Computed values

Q: What does HSE06 hybrid DFT give for a (0 0 1)-oriented tetragonal Cu4MgP2 surface (space group P4_2/mnm) (5.6 Å film) (remark: doubtful: it includes the strain energy of another functional's geometry)?
A: The γ_surf is 0.9 J/m².

Q: What does r2SCAN meta-GGA give for rhombohedral Ni4BaO8 (space group R-3m)?
A: The lattice parameter along the a axis is 5.669 angstrom and the c-axis lattice parameter is 19.03 angstrom.

Q: What does WC give for tetragonal Zn2RuTi3 (space group P4/mmm) (remark: doubtful: it includes the strain energy of another functional's geometry)?
A: The ΔE_f is -0.4 eV per atom.

Q: What does PET-OMat-S (machine-learned potential) give for tetragonal AlZn4Ti5 (space group P4/mmm)?
A: The mean atomic volume is 16 Å³/atom.

Q: What does PET-OMAD-S (machine-learned potential) give for AuCu (space group I41/amd)?
A: The ΔE_f is 0.0 eV per atom.
In experiments on AuCu (AuCu I, P4/mmm), the formation enthalpy is -17.9 kJ/mol (298 K).

Task: estimate the vdW-DF2 result for neutral Ag_Sc in tetragonal GaAgSc2 (space group P4/mmm) (32-atom cell, from the pure elements) (remark: doubtful: it includes the strain energy of another functional's geometry).
Answer: formation energy 0.8 eV

Q: What does DFT-LDA give for Ge substituting for Al in InGaAl2P4 (space group I-42m) (1 in 16) (remark: doubtful: it includes the strain energy of another functional's geometry)?
A: The energy of substitution is 2.1 eV.

Q: What does HSE06 hybrid DFT give for a (0 1 0)-oriented orthorhombic NiPd2Te2 surface (space group Ibam) (5.6 Å film)?
A: The theoretical bandgap is 0.0 eV.

Task: estimate the r2SCAN+rVV10 result for neutral Va_S (site 2 of 2) in trigonal Mo3TiS2Se6 (space group P3m1) (48-atom cell).
Answer: average outward displacement of the defect's nearest neighbors -0.006 angstrom and max. displacement of host atoms 0.072 angstrom

Task: estimate the DFT-LDA result for the (001) surface of NbGe (space group P213) (15.3 Å film) (remark: doubtful: it includes the strain energy of another functional's geometry).
Answer: γ_surf 2.0 J/m²

Task: estimate the HSE06+D3 result for an atomically thin sheet of orthorhombic GaIn3Se3S (space group Pmc2_1) (1 layer).
Answer: average nearest-neighbor distance ⟨d_NN⟩ 2.521 angstrom, out-of-plane distance between the outermost atoms 5.205 angstrom, lattice parameter along the a axis 3.914 angstrom and length of lattice vector b 6.780 angstrom

Q: What does r2SCAN meta-GGA give for orthorhombic Ni5Pd4Co7 (space group Pmm2)?
A: The lattice parameter along the a axis is 2.586 angstrom, the length of lattice vector b is 4.154 angstrom and the c-axis lattice parameter is 17.66 angstrom.

Task: estimate the r2SCAN+D3(BJ) result for an atomically thin sheet of monoclinic HBiSe2O6 (space group Cc) (1 layer).
Answer: hole conductivity effective mass (directional harmonic mean) 2.207 m₀

Q: What does r2SCAN meta-GGA give for P_O (site 1 of 2) in rhombohedral SnCoSc2O6 (space group R3) (1 in 24)?
A: The net spin magnetic moment per cell is 11 Bohr magnetons and the largest local magnetic moment (spin contribution) is 2.621 Bohr magnetons.

Task: estimate the r2SCAN+D3(BJ) result for rhombohedral zirconium disulfide (space group R-3m).
Answer: theoretical bandgap 1.1 eV
Experiment gives ZrS2 (P-3m1) a band gap of 1.82 eV.

Task: estimate the GAM result for hexagonal AlTi4C2S (space group P-6m2).
Answer: electronic DOS in a window of about ±0.2 eV centered on the Fermi energy 0.273 states/eV per atom

Task: estimate the DFT (PBEsol) result for the (100) surface of KFeAgF6 (space group C2) (8.8 Å film).
Answer: γ_surf 0.3 J/m²

Task: estimate the HSE06+D3(BJ) result for hexagonal ditungsten trinitride (space group P6_3/mmc).
Answer: electronic DOS in a window of about ±0.4 eV centered on the Fermi energy 0.267 states/eV per atom

Q: What does HSE06 hybrid DFT give for orthorhombic HfK2H2F4 (space group Amm2) (remark: doubtful: it includes the strain energy of another functional's geometry)?
A: The alloy formation enthalpy from the P-62m parent compounds K2HfH6 and K2HfF6 is 10.48 meV/atom.

Q: What does DFT-LDA give for hexagonal AlCo3Nb2 (space group P6_3/mmc) (remark: doubtful: it includes the strain energy of another functional's geometry)?
A: The ΔE_f is -0.4 eV per atom.

Task: estimate the HISS result for neutral Va_Cu in orthorhombic NiCoCuO4 (space group Imma) (28-atom cell) (remark: doubtful: the cells may be in different spin or electronic states, so their differences needn't come from the stated change).
Answer: theoretical maximum bandgap in the neighbourhood of the Fermi energy 0.484 eV and theoretical energy gap between occupied and unoccupied states 0.484 eV

Q: What does r2SCAN meta-GGA give for a (1 1 0)-oriented monoclinic MnBaAs2O8 surface (space group C2/m) (8.9 Å film) (remark: not the ground state)?
A: The largest local magnetic moment (spin contribution) is 2.252 Bohr magnetons.

Q: What does r2SCAN meta-GGA give for the (100) surface of Cs2IrFCl5 (space group I4mm) (3.6 Å film)?
A: The ionization potential is 5.9 eV.

Q: What does HSE06 hybrid DFT give for a (0 1 0)-oriented monoclinic AlCuSSe surface (space group Cc) (15.3 Å film)?
A: The electron affinity (EA) is 3.4 eV.

Task: estimate the DFT (PBEsol) result for a (101) surface slab of SnGaMg4 (about 11 Å thick ({111} on the underlying cubic axes), with Al for the outermost Mg).
Answer: work function φ 4.1 eV

Task: estimate the DFT (PBEsol) result for BiSb6As (space group R3m).
Answer: bulk modulus B 47 GPa

Task: estimate the DFT (PBEsol) result for a (1 0 0)-oriented tetragonal Pt2CoW surface (space group I4/mmm) (3.8 Å film).
Answer: work function φ 5.4 eV

Q: What does DFT (PBEsol) give for cubic BeMgC (space group F-43m)?
A: The hole conductivity effective mass (directional harmonic mean) is 0.412 m₀ and the alloy formation enthalpy from the Fm-3m parent compounds Mg2C and Be2C is 246.3 meV/atom.

Task: estimate the HSE06 hybrid DFT result for Pb_Si in cubic GaPtSi (space group F-43m) (1 in 8).
Answer: energy of substitution 1.2 eV

Task: estimate the HSE06 hybrid DFT result for Pb substituting for In in AgInSTe (space group I212121) (1 in 8) (remark: doubtful: it includes the strain energy of another functional's geometry).
Answer: energy of substitution 1.4 eV

Q: What does DFT (PBEsol) give for W_In in antiperovskite InSc3N (1 in 8)?
A: The energy of substitution is 3.5 eV.

Q: What does r2SCAN meta-GGA give for MgSnP (space group P4/nmm)?
A: The electronic DOS in a window of about ±0.2 eV centered on the Fermi energy is 0.227 states/eV per atom.